First-principles data

orthorhombic In$_3$As$_2$Sb(1 1 0) surface (Cmc2$_1$, orthorhombic), 8.6 Å slab | HISS+SOC | calculated band gap 1.71 eV
hexagonal Fe$_6$BGe$_2$ (P$\bar{6}$2m, hexagonal), neutral germanium monovacancy, supercell size: 27 atoms, reference: pure elements | PBEsol | formation energy 2.35 eV
tetragonal RhCu$_8$(1 1 0) surface (I4/mmm, tetragonal), 10.7 Å slab | PBEsol | density of states within about 0.2 eV of the Fermi level 0.470 states/eV per atom
monoclinic GaAl$_2$PSb$_2$ (Cm, monoclinic), neutral antisite antimony on the phosphorus sublattice, supercell size: 30 atoms, reference: pure elements | PBEsol | formation energy 0.70 eV
monoclinic AgAuNi$_6$In$_2$ (Cm, monoclinic) | TM | density of states within about 0.4 eV of the Fermi level 1.025 states/eV per atom
NbMoCr2C2 (P4mm), neutral H interstitial, 24-atom cell | r2SCAN | largest shift of a host atom 0.110 Å
tetragonal ScCuOS(1 0 1) surface (P4/nmm, tetragonal), 6.6 Å slab | LDA | ionization energy 4.54 eV
MgMnO2 (P21/m), neutral Mn-on-Mg antisite (site 2 of 2), 32-atom cell | PBEsol | net spin moment of the cell 5 μB | largest spin moment on one atom 4.319 μB
orthorhombic YAgZrS$_4$ (Imma, orthorhombic), bismuth atom occupying a sulfur lattice site (next to 1 Ag, 2 Y and 1 Zr), 1/16 substitution | r²SCAN+D3(BJ)-ATM | calculated widest gap near the Fermi level 0.440 eV | calculated gap between filled and empty levels 0.000 eV
tetragonal Ta$_2$WMn(1 1 0) surface (P4/mmm, tetragonal), 4.4 Å slab | MACE-MPA-0 (machine-learned potential) | surface energy 2.61 J/m²
rhombohedral Fe$_2$PtNi(11$\bar{2}$0) surface (R$\bar{3}$m, rhombohedral), 3.9 Å slab | PBEsol | magnetic moment 1.75 μB per atom
monoclinic Ca$_2$ZnGa$_6$(1 1 0) surface (C2/m, monoclinic), 5.0 Å slab | r2SCAN (remark: doubtful) | density of states within about 0.2 eV of the Fermi level 0.360 states/eV per atom
cubic Ce$_3$Pt$_3$Bi$_4$ (I$\bar{4}$3d, cubic), germanium atom occupying a bismuth lattice site, 1/16 substitution | PBEsol | lattice constant a 9.877 Å | mean distance from the doped site to its 3 nearest neighbours 2.565 Å | change in volume per atom -0.914 %
monoclinic ordered In$_{0.25}$Al$_{0.75}$P$_{0.5}$As$_{0.5}$ (Cm, monoclinic), oxygen atom occupying a phosphorus lattice site (next to 3 Al and 1 In), 1/8 substitution | MACE-MPA-0 (machine-learned potential) | substitution energy -2.20 eV
tetragonal Y$_5$CuTe$_4$ (I4/m, tetragonal), gold atom occupying a copper lattice site, 1/4 substitution | BEEF-vdW (remark: doubtful: it includes the strain energy of another functional's geometry) | substitution energy -1.22 eV
Ca3Pd2Ga3Ge (P-62m), (10-10) surface, 6.3 Å film | r2SCAN | surface energy 0.97 J/m²